DFT-r2SCAN run on Ir4Zn3Al in Im-3m finished: formation enthalpy = -0.4 eV/atom
r2SCAN+D4 run on Si3C2S2 in #115 finished: formation enthalpy = -0.4 eV/atom
DFT-r2SCAN run on PtB (platinum boride) in #164 finished: formation enthalpy = -0.2 eV/atom
r2SCAN+U run on MoO3 in Pc finished: formation enthalpy = -1.9 eV/atom [lab value: MoO3 (molybdite, Pnma): formation enthalpy = -1.9308 eV/atom (298.15 K)]